Computed values

Na$_{8}$CmO$_{6}$ (P$\bar{1}$) was studied in r2SCAN meta-GGA, where its hole mass (along [101]) equals 2.8 m_e, its hole mass (at 12° from the normal to the ac plane) equals 12 m_e and its hole mass (at 13° from [10−1]) equals 30 m_e.

Within r2SCAN meta-GGA, Sc5NbCo6 (Immm) is found to have a site moments (Nb) of -0.37 μB.

The Mössbauer signal from 193Ir nuclei in La$_{8}$IrIn$_{3}$ intermetallic (P6$_{3}$mc) was studied in r2SCAN meta-GGA, where its isomer shift against Ir metal (Ir) equals 2.67 mm/s.

FeAlO$_{2}$Cl$_{2}$ (Pmm2) was studied in r2SCAN+U+rVV10, where its electron mass (along a) equals 0.90 m_e.

Within r2SCAN+rVV10, C$_{20}$H$_{20}$AgF$_{6}$N$_{4}$Sb (I$\bar{4}$) is found to have a field gradient Vzz (Ag) of 3.32 ×10²¹ V/m², a field gradient's asymmetry (Ag) of 0.00, a field gradient Vzz (Sb) of -0.56 ×10²¹ V/m², a field gradient's asymmetry (Sb) of 0.00, a quadrupole coupling size (Sb) of 7.40 MHz and a highest NQR line (Sb) of 2.22 MHz.

Within r2SCAN meta-GGA, EuIr$_{4}$In$_{2}$Ge$_{4}$ (europium iridium indium germanide) (I$\bar{4}$2m) is found to have a largest spin moment within a sphere of 6.80 μB.

Within r2SCAN meta-GGA, YAl intermetallic (Cmcm) is found to have an interband ε2 (3 eV) of 11 and an interband ε2 (5 eV) of 7.9.

Within r2SCAN meta-GGA, BaMg intermetallic (Pm$\bar{3}$m) is found to have a nearest neighbours (Ba–Mg) of 3.79 Å.

6H-BaFeO3 (P63/mmc) was studied in r2SCAN+U, where its states at the Fermi level equals 0.21 per eV per atom.

Within r2SCAN meta-GGA, Y$_{2}$Si$_{2}$O$_{7}$ (Pnma) is found to have a mean Bader basin volume (Y) of 12.4 Å³, a mean Bader basin volume (Si) of 2.8 Å³ and a mean Bader basin volume (O) of 15.7 Å³.

Within r2SCAN+rVV10, LaSbO$_{3}$ (P2$_{1}$/m) is found to have an electron mass within layers of 0.95 m_e, an electron density of states mass of 1.7 m_e, an effective density of conduction states at 300 K of 5.4e+19 per cm³, a distance to the next conduction band of 1.42 eV, a hole mass of 1.0 m_e and a hole mass within layers of 0.69 m_e.

Within HSE06 hybrid DFT, C28H34CuN4O6 (P-1) is found to have a calculated band gap of 3.89 eV.

CuSb2S4 (Fd-3m) was studied in r2SCAN meta-GGA, where its mean Bader charge (Cu) equals 0.64 e, its mean Bader charge (Sb) equals 1.31 e and its mean Bader charge (S) equals -0.82 e.

Within r2SCAN+U, Y$_{5}$Co$_{2}$O$_{12}$ (yttrium cobalt oxide) (P1) is found to have an electron density of states mass of 16 m_e, an effective density of conduction states at 300 K of 1.6e+21 per cm³, a distance to the next conduction band of its spin of 0.27 eV, a hole mass of 5.4 m_e, a hole density of states mass of 6.5 m_e and an effective density of valence states at 300 K of 4.2e+20 per cm³.

Within r2SCAN meta-GGA, Zr$_{2}$PdZn$_{2}$ intermetallic (P4/mbm) is found to have a field gradient Vzz (Zr) of -8.73 ×10²¹ V/m², a field gradient's asymmetry (Zr) of 0.67, a quadrupole coupling size (Zr) of 37.1 MHz, a highest NQR line (Zr) of 10.4 MHz, a field gradient Vzz (Pd) of 10.5 ×10²¹ V/m² and a field gradient's asymmetry (Pd) of 0.00.

Lu$_{3}$Pd$_{5}$ intermetallic (Cmcm) was studied in r2SCAN meta-GGA, where its states at the Fermi level equals 0.31 per eV per atom.

Within r2SCAN meta-GGA, YMg$_{4}$Zn$_{2}$ intermetallic (Cmmm) is found to have an elastic constant (C11) of 109 GPa, an elastic constant (C12) of 8.5 GPa, an elastic constant (C13) of 44.3 GPa, an elastic constant (C22) of 102 GPa, an elastic constant (C23) of 50.2 GPa and an elastic constant (C33) of 54.6 GPa.

Within r2SCAN meta-GGA, Tl2Zn3TcF12 (R-3m) is found to have an electrons per atom (filled shells, Tl 6s) of 1.9, a band centre from the valence band top (filled shells, Tl 6s) of -2.96 eV, an electrons per atom (filled shells, Tl 6p) of 0.4, a band centre from the valence band top (filled shells, Tl 6p) of -3.32 eV, an electrons per atom (filled shells, Zn 3d) of 9.9 and a band centre from the valence band top (filled shells, Zn 3d) of -3.54 eV.

CdFeNpO$_{6}$ (cadmium iron neptunium oxide) (P4$_{2}$nm) was studied in r2SCAN+U, where its energy above hull equals 91 meV/atom, its density equals 7.26 g/cm³ and its formation energy with spin-orbit coupling equals -2.144 eV/atom.

TaWMoMn intermetallic (F$\bar{4}$3m) was studied in r2SCAN meta-GGA, where its mean Bader charge (Ta) equals 0.84 e, its mean Bader charge (W) equals -0.14 e, its mean Bader charge (Mo) equals -0.38 e and its mean Bader charge (Mn) equals -0.31 e.

HfTiTe$_{3}$ (hafnium titanium telluride) (P2$_{1}$/m) was studied in r2SCAN+rVV10, where its nearest neighbours (Ti–Te) equals 2.70 Å and its nearest neighbours (Hf–Te) equals 2.84 Å.

Within r2SCAN meta-GGA, SrMgCu2Zn (Imm2) is found to have a mean Bader charge (Sr) of 1.33 e, a mean Bader charge (Mg) of 1.40 e, a mean Bader charge (Cu) of -0.91 e and a mean Bader charge (Zn) of -0.91 e.

Cu$_{2}$CoFe$_{3}$(PO$_{4}$)$_{6}$ (R3) was studied in r2SCAN+U, where its electron mass (in the ab plane) equals 6.2 m_e and its electron mass (along c) equals 3.1 m_e.

Cs$_{2}$Pr$_{2}$ZrSe$_{6}$ (cesium praseodymium zirconium selenide) (C2/m) was studied in r2SCAN+rVV10, where its mean electron effective mass equals 0.71 m_e.